Calculated properties

When Tl5Cu4Sc10S20 in Cmcm is calculated with r²SCAN+rVV10, the elastic shear modulus is 36 GPa and the Young's modulus (Y) is 91 GPa.
When Zn4HfS6 in P2/m is calculated with r²SCAN+rVV10, the elastic shear modulus is 21 GPa and the Young's modulus (Y) is 53 GPa.
When SrCaYBiO6 in P-1 is calculated with r2SCAN, the elastic shear modulus is 68 GPa and the Young's modulus (Y) is 175 GPa.
We ran r²SCAN+rVV10 on Rb8FeSb7S16 in C2 and found that its elastic shear modulus is 6 GPa and its Young's modulus (Y) is 16 GPa.
When VGa3 in I4/mmm is calculated with r²SCAN+rVV10, the elastic shear modulus is 95 GPa and the Young's modulus (Y) is 231 GPa.
When Li3PoF in Pm-3m is calculated with r²SCAN+rVV10, the elastic shear modulus is 30 GPa and the Young's modulus (Y) is 72 GPa.
When Na4P2Se6 in P-1 is calculated with r²SCAN+rVV10, the elastic shear modulus is 8 GPa and the Young's modulus (Y) is 21 GPa.
When ZnUO4 in P2/c is calculated with r2SCAN, the elastic shear modulus is 38 GPa and the Young's modulus (Y) is 100 GPa.
We ran r²SCAN+rVV10 on HgMo2Te4 in P-6m2 and found that its elastic shear modulus is 20 GPa and its Young's modulus (Y) is 51 GPa.
When Al8C3N4 in Cm is calculated with r2SCAN, the elastic shear modulus is 126 GPa and the Young's modulus (Y) is 308 GPa.
We ran r2SCAN on ScZr2Co3Sb3 in Imm2 and found that its elastic shear modulus is 70 GPa and its Young's modulus (Y) is 178 GPa.
When Sr2BiScO6 in P21/c is calculated with r2SCAN, the elastic shear modulus is 78 GPa and the Young's modulus (Y) is 197 GPa.
We ran r2SCAN on Lu2Ac3Al3O12 in Ia-3d and found that its elastic shear modulus is 74 GPa and its Young's modulus (Y) is 189 GPa.
When KTeF5 (potassium pentafluorotellurate) in P4/nmm is calculated with r2SCAN, the elastic shear modulus is 8 GPa and the Young's modulus (Y) is 20 GPa.
We ran r²SCAN+U+rVV10 on T′-phase lanthanum cuprate and found that its elastic shear modulus is 68 GPa and its Young's modulus (Y) is 175 GPa. In the lab, La2CuO4 (Cmce) shows a shear modulus of 62.92 GPa (ceramic, corrected to zero porosity) and a Young's modulus of 152 GPa (ceramic, corrected to zero porosity).
When AgRhS2 in P63/mmc is calculated with r²SCAN+rVV10, the elastic shear modulus is 23 GPa and the Young's modulus (Y) is 65 GPa.
When Cs2Sc4O7 in P-31m is calculated with r²SCAN+rVV10, the elastic shear modulus is 53 GPa and the Young's modulus (Y) is 137 GPa.
We ran r2SCAN on Ni6Pt5 in P1 and found that its elastic shear modulus is 87 GPa and its Young's modulus (Y) is 230 GPa.
When Li2Ir2Zn3Ga in Pn-3m is calculated with r2SCAN, the elastic shear modulus is 46 GPa and the Young's modulus (Y) is 124 GPa.
When calcium-ferrite-type CaGa2O4 is calculated with r2SCAN, the elastic shear modulus is 103 GPa and the Young's modulus (Y) is 261 GPa.
We ran r²SCAN+rVV10 on Rb3BiO in Cm and found that its elastic shear modulus is 7 GPa and its Young's modulus (Y) is 19 GPa.
We ran r2SCAN on Cu2Ni2Te5Se in Pmmn and found that its elastic shear modulus is 24 GPa and its Young's modulus (Y) is 64 GPa.
When Ag2MgCl4 in Fd-3m is calculated with r²SCAN+rVV10, the elastic shear modulus is 7 GPa and the Young's modulus (Y) is 21 GPa.
We ran r2SCAN on NiAu6Zn in Fm-3m and found that its elastic shear modulus is 26 GPa and its Young's modulus (Y) is 75 GPa.
We ran PBEsol on SrNi2Ge2 in I4/mmm and found that its elastic shear modulus is 39 GPa and its Young's modulus (Y) is 101 GPa.
When Be2SnGe2As2Te in P-4m2 is calculated with r2SCAN, the elastic shear modulus is 45 GPa and the Young's modulus (Y) is 110 GPa.
When ZrTa4As in P4/nmm is calculated with PBEsol, the elastic shear modulus is 62 GPa and the Young's modulus (Y) is 163 GPa.
When Ti19Ge2S36 in P-3m1 is calculated with r2SCAN, the elastic shear modulus is 32 GPa and the Young's modulus (Y) is 75 GPa.
We ran r2SCAN on SnTaS4 in P3m1 and found that its elastic shear modulus is 21 GPa and its Young's modulus (Y) is 51 GPa.
We ran r²SCAN+rVV10 on Na2Y2Hg3 in R-3m and found that its elastic shear modulus is 12 GPa and its Young's modulus (Y) is 33 GPa.
We ran r²SCAN+rVV10 on FeGaSi in Pmmm and found that its elastic shear modulus is 83 GPa and its Young's modulus (Y) is 204 GPa.
We ran r²SCAN+rVV10 on CdAl3SnAs5 in P1 and found that its elastic shear modulus is 36 GPa and its Young's modulus (Y) is 92 GPa.